First-principles data

Task: estimate the transition-state theory on ωB97M-V//r²SCAN+rVV10 result for the reaction N-H* + Hf(MeCp)2Me(OMe) → N-Hf(MeCp)2Me* + MeOH (Hf(MeCp)2Me(OMe) = methoxo(methyl)bis(methylcyclopentadienyl)hafnium) at a full inhibitor layer of acetic acid (bound by AcOH + NH2* → C2H3O2* + NH3; 4.3 per nm²), less one molecule per cell, on non-crystalline Si₃N₄ with 4.3 surface NH₂ and 4.3 surface NH per square nanometer (1.16 nm² periodic slab, gas held at 10 Pa) (remark: not checked against measurements; a spectator ligand has slipped on or left its metal; its edge-sharing tetrahedra may be unusually reactive; one patch of a glass that a learned potential made; the slab has a lower form; with estimated vibrations).
Answer: log10 k_fwd (k_fwd in s⁻¹, adsorbed reactant) at 250 °C -13.7

Q: What does transition-state theory on HSE06-D3(BJ)//r²SCAN+rVV10 give for the reaction O-[C4H12NSi]* + Ti(NMe2)4 → O-Ti(NMe2)3* + [C4H12NSi]NMe2 (Ti(NMe2)4 = tetrakis(dimethylamido)titanium) at a full inhibitor layer of bis(dimethylamino)dimethylsilane (bound by SiMe2(NMe2)2 + H* → SiC4H12N* + C2H7N; 2.1 per nm²) on amorphous SiO₂ with 4.1 OH/nm² (1.45 nm² periodic slab, gas held at 10 Pa) (remark: not checked against measurements; an unconfirmed saddle; one patch of a glass that a learned potential made; the slab has a lower form; with estimated vibrations)?
A: The log10 k_fwd (k_fwd in s⁻¹, adsorbed reactant) at 250 °C is -12.7.